Calculated properties

compound, system, method, remark, result
amorphous In-Ga oxide (In:Ga = 1:1), "O atom (neighbours Ga at 1.96 Å (which has 5 O), In at 2.11 Å (6 O), In at 2.19 Å (6 O), In at 2.27 Å (5 O); 2.09 Å from the defect) at an O vacancy (charge 0; the missing O was bonded to 2 In and 2 Ga; nearest metals Ga at 1.3 Å, In at 1.9 Å, In at 2.2 Å, Ga at 2.6 Å and Ga at 3.6 Å), 1 eV broadening, energy scale calibrated to ZnO's measured peak", r²SCAN with a full core hole, such values missed their lab check; a learned potential made the glass, O K-edge onset energy (σ = 0.25 Mb) 531.35 eV; center of mass of the O K-edge XAS spectrum between 528 and 548 eV 538.59 eV; O K-edge XANES peak energy (peak 1 of 3) 532.9 eV; O K-edge absorption peak energy (2nd of 3 peaks) 536.7 eV; O K-edge absorption peak energy (3rd of 3 peaks) 542.0 eV
a-GaZnO (Ga:Zn = 1:1), "O atom (neighbours Ga at 1.93 Å (which has 5 O), Zn at 2.00 Å (5 O), Zn at 2.01 Å (4 O), Zn at 2.06 Å (4 O)), defect-free, quenched sample 2, 1 eV broadening, energy scale calibrated to ZnO's measured peak", r²SCAN with a full core hole, such values missed their lab check; a learned potential made the glass, O K-edge onset energy (σ = 0.25 Mb) 532.42 eV; center of mass of the O K-edge XAS spectrum between 528 and 548 eV 538.90 eV; O K-edge XANES peak energy (peak 1 of 3) 534.5 eV; O K-edge absorption peak energy (2nd of 3 peaks) 537.0 eV; O K-edge absorption peak energy (3rd of 3 peaks) 543.7 eV
a-GaZnO (Ga:Zn = 1:5), "O atom (neighbours Ga at 1.83 Å (which has 4 O), Zn at 1.95 Å (4 O), Zn at 2.04 Å (4 O), Zn at 2.10 Å (5 O)), defect-free, quenched sample 2, 1 eV broadening, energy scale calibrated to ZnO's measured peak", LAK with a full core hole on r²SCAN geometries, such values missed their lab check; a learned potential made the glass, O K-edge onset energy (σ = 0.25 Mb) 532.35 eV; center of mass of the O K-edge XAS spectrum between 528 and 548 eV 539.00 eV; O K-edge XANES peak energy (peak 1 of 4) 535.1 eV; O K-edge absorption peak energy (2nd of 4 peaks) 537.1 eV; O K-edge absorption peak energy (3rd of 4 peaks) 542.4 eV; position of the 4th of 4 absorption peaks at the O K edge 546.1 eV
a-InGaO (In:Ga = 1:2), "O atom (neighbours Ga at 1.82 Å (which has 4 O), In at 2.12 Å (6 O), In at 2.15 Å (6 O)), defect-free, quenched sample 6, 1 eV broadening, energy scale calibrated to ZnO's measured peak", LAK with a full core hole on r²SCAN geometries, such values missed their lab check; a learned potential made the glass, O K-edge onset energy (σ = 0.25 Mb) 531.77 eV; center of mass of the O K-edge XAS spectrum between 528 and 548 eV 538.82 eV; O K-edge XANES peak energy (peak 1 of 4) 533.6 eV; O K-edge absorption peak energy (2nd of 4 peaks) 537.7 eV; O K-edge absorption peak energy (3rd of 4 peaks) 541.2 eV; position of the 4th of 4 absorption peaks at the O K edge 543.4 eV
a-InZnO (In:Zn = 1:2), "O atom (neighbours Zn at 1.99 Å (which has 4 O), Zn at 2.01 Å (4 O), Zn at 2.05 Å (4 O), In at 2.17 Å (5 O); 2.59 Å from the defect) at an O vacancy (charge +2; the missing O was bonded to 1 In and 3 Zn; nearest metals Zn at 1.9 Å, Zn at 2.3 Å, In at 2.3 Å, Zn at 2.6 Å and Zn at 2.9 Å), 1 eV broadening, energy scale calibrated to ZnO's measured peak", LAK with a full core hole on r²SCAN geometries, such values missed their lab check; a learned potential made the glass, O K-edge onset energy (σ = 0.25 Mb) 532.00 eV; center of mass of the O K-edge XAS spectrum between 528 and 548 eV 538.10 eV; O K-edge XANES peak energy (peak 1 of 2) 534.9 eV; O K-edge absorption peak energy (2nd of 2 peaks) 545.5 eV
amorphous In-Ga-Zn-O (In:Ga:Zn = 1:1:2), "O atom (neighbours Ga at 1.86 Å (which has 4 O), Zn at 2.07 Å (4 O), Zn at 2.19 Å (4 O), In at 2.20 Å (5 O); 2.89 Å from the defect) at an O vacancy (charge 0; the missing O was bonded to 1 In, 1 Ga and 2 Zn; nearest metals Zn at 1.8 Å, In at 1.9 Å, Zn at 1.9 Å, Ga at 2.5 Å and Zn at 3.4 Å), 1 eV broadening, energy scale calibrated to ZnO's measured peak", r²SCAN with half a core hole, such values missed their lab check; a learned potential made the glass, O K-edge onset energy (σ = 0.25 Mb) 532.28 eV; center of mass of the O K-edge XAS spectrum between 528 and 548 eV 538.18 eV; O K-edge XANES peak energy (peak 1 of 2) 534.1 eV; O K-edge absorption peak energy (2nd of 2 peaks) 536.9 eV
amorphous In-Ga-Zn oxide (In:Ga:Zn = 1:4:1), "O atom (neighbours Ga at 1.80 Å (which has 4 O), In at 2.03 Å (5 O)), defect-free, quenched sample 2, 1 eV broadening, energy scale calibrated to ZnO's measured peak", r²SCAN with half a core hole, such values missed their lab check; a learned potential made the glass, O K-edge onset energy (σ = 0.25 Mb) 531.32 eV; center of mass of the O K-edge XAS spectrum between 528 and 548 eV 538.54 eV; O K-edge XANES peak energy (peak 1 of 3) 533.9 eV; O K-edge absorption peak energy (2nd of 3 peaks) 536.2 eV; O K-edge absorption peak energy (3rd of 3 peaks) 538.8 eV
a-InZnO (In:Zn = 1:1), "O atom (neighbours Zn at 2.03 Å (which has 4 O), In at 2.10 Å (5 O), Zn at 2.10 Å (4 O), In at 2.20 Å (5 O)), defect-free, quenched sample 7, 1 eV broadening, energy scale calibrated to ZnO's measured peak", LAK with a full core hole on r²SCAN geometries, such values missed their lab check; a learned potential made the glass, O K-edge onset energy (σ = 0.25 Mb) 531.44 eV; center of mass of the O K-edge XAS spectrum between 528 and 548 eV 538.50 eV; O K-edge XANES peak energy (peak 1 of 3) 533.6 eV; O K-edge absorption peak energy (2nd of 3 peaks) 535.5 eV; O K-edge absorption peak energy (3rd of 3 peaks) 545.3 eV
glassy InGaZnO4, hydroxyl's O at interstitial H (charge +1), r²SCAN with half a core hole, such values missed their lab check; a learned potential made the glass; some sites aren't minima in HSE06; some sites include a lasting rearrangement of the glass, "⟨E_onset⟩ of the O K edge (mean of 66 sites, σ_abs = 0.25 Mb, broadening 1 eV, aligned to exp. ZnO peak) 533.67 eV; O K-edge XANES onset energy (minimum across 66 sites, 0.25 Mb cross-section criterion, 1 eV broadening, energy scale aligned with the measured ZnO peak) 532.25 eV; 66-site maximum of the O K-shell photoabsorption threshold Eth (0.25 Mb crossing, 1 eV smearing, calibrated to the experimental ZnO peak position) 534.78 eV; O K-edge NEXAFS onset scatter (1σ, N = 66 sites) 0.48 eV"
amorphous In-Ga-Zn-O (In:Ga:Zn = 3:2:1), "O atom (neighbours Ga at 1.86 Å (which has 4 O), In at 2.24 Å (5 O), In at 2.26 Å (7 O), In at 2.32 Å (5 O)), defect-free, quenched sample 6, 1 eV broadening, energy scale calibrated to ZnO's measured peak", LAK with a full core hole on r²SCAN geometries, such values missed their lab check; a learned potential made the glass, O K-edge onset energy (σ = 0.25 Mb) 531.58 eV; center of mass of the O K-edge XAS spectrum between 528 and 548 eV 538.55 eV; O K-edge XANES peak energy (peak 1 of 3) 533.2 eV; O K-edge absorption peak energy (2nd of 3 peaks) 537.0 eV; O K-edge absorption peak energy (3rd of 3 peaks) 539.5 eV
amorphous In-Ga-Zn-O (In:Ga:Zn = 2:1:1), "O atom (neighbours Ga at 1.82 Å (which has 4 O), In at 2.10 Å (5 O), In at 2.17 Å (6 O)), defect-free, quenched sample 5, 1 eV broadening, energy scale calibrated to ZnO's measured peak", LAK with a full core hole on r²SCAN geometries, such values missed their lab check; a learned potential made the glass, O K-edge onset energy (σ = 0.25 Mb) 531.96 eV; center of mass of the O K-edge XAS spectrum between 528 and 548 eV 538.13 eV; O K-edge XANES peak energy (peak 1 of 2) 534.0 eV; O K-edge absorption peak energy (2nd of 2 peaks) 539.5 eV
a-InZnO (In:Zn = 5:1), "O atom (neighbours Zn at 1.94 Å (which has 4 O), In at 2.05 Å (5 O), In at 2.20 Å (6 O), In at 2.27 Å (6 O)), defect-free, quenched sample 7, 1 eV broadening, energy scale calibrated to ZnO's measured peak", LAK with a full core hole on r²SCAN geometries, such values missed their lab check; a learned potential made the glass, O K-edge onset energy (σ = 0.25 Mb) 531.29 eV; center of mass of the O K-edge XAS spectrum between 528 and 548 eV 538.64 eV; O K-edge XANES peak energy (peak 1 of 3) 533.4 eV; O K-edge absorption peak energy (2nd of 3 peaks) 537.4 eV; O K-edge absorption peak energy (3rd of 3 peaks) 545.1 eV
a-InGaO (In:Ga = 3:1), "O atom (neighbours In at 2.14 Å (which has 5 O), In at 2.19 Å (6 O), In at 2.28 Å (6 O)), defect-free, quenched sample 6, 1 eV broadening, energy scale calibrated to ZnO's measured peak", r²SCAN with half a core hole, such values missed their lab check; a learned potential made the glass, O K-edge onset energy (σ = 0.25 Mb) 530.91 eV; center of mass of the O K-edge XAS spectrum between 528 and 548 eV 537.64 eV; O K-edge XANES peak energy (peak 1 of 2) 533.6 eV; O K-edge absorption peak energy (2nd of 2 peaks) 537.8 eV
amorphous In-Ga-Zn oxide (In:Ga:Zn = 2:1:3), "O atom (neighbours Ga at 2.01 Å (which has 4 O), Ga at 2.01 Å (4 O), Zn at 2.06 Å (4 O), Zn at 2.14 Å (4 O); 2.21 Å from the defect) at an O vacancy (charge +2; the missing O was bonded to 1 In, 1 Ga and 2 Zn; nearest metals Zn at 2.1 Å, Zn at 2.2 Å, In at 2.4 Å, Ga at 2.5 Å and In at 3.0 Å), 1 eV broadening, energy scale calibrated to ZnO's measured peak", r²SCAN with half a core hole, such values missed their lab check; a learned potential made the glass, O K-edge onset energy (σ = 0.25 Mb) 532.65 eV; center of mass of the O K-edge XAS spectrum between 528 and 548 eV 538.30 eV; photon energy at the only peak of the oxygen K-edge X-ray absorption spectrum 535.5 eV
a-InZnO (In:Zn = 2:1), "O atom (neighbours In at 2.12 Å (which has 5 O), In at 2.13 Å (5 O), In at 2.18 Å (5 O)), defect-free, quenched sample 5, 1 eV broadening, energy scale calibrated to ZnO's measured peak", r²SCAN with half a core hole, such values missed their lab check; a learned potential made the glass, O K-edge onset energy (σ = 0.25 Mb) 531.36 eV; center of mass of the O K-edge XAS spectrum between 528 and 548 eV 538.07 eV; O K-edge XANES peak energy (peak 1 of 2) 533.2 eV; O K-edge absorption peak energy (2nd of 2 peaks) 536.2 eV
amorphous In-Zn oxide (In:Zn = 1:5), "O atom (of a hydroxyl; neighbours Zn at 1.94 Å (which has 4 O), Zn at 2.03 Å (4 O), Zn at 2.26 Å (4 O); H at 0.983 Å; 0.98 Å from the defect) at interstitial H (charge +1; as a hydroxyl; nearest metals Zn at 2.2 Å, Zn at 2.4 Å, Zn at 2.4 Å, Zn at 2.7 Å and In at 2.7 Å), 1 eV broadening, energy scale calibrated to ZnO's measured peak", LAK with a full core hole on r²SCAN geometries, such values missed their lab check; a learned potential made the glass; includes a lasting rearrangement of the glass, O K-edge onset energy (σ = 0.25 Mb) 533.30 eV; center of mass of the O K-edge XAS spectrum between 528 and 548 eV 539.47 eV; O K-edge XANES peak energy (peak 1 of 3) 537.3 eV; O K-edge absorption peak energy (2nd of 3 peaks) 538.7 eV; O K-edge absorption peak energy (3rd of 3 peaks) 542.2 eV